DFT results

NV⁻ center in diamond with 3.5% ¹³C under (−2, 0, 0)% strain; r2SCAN broken-symmetry total energies; energy of the S = 0 state relative to the S = 1 state 0.28 eV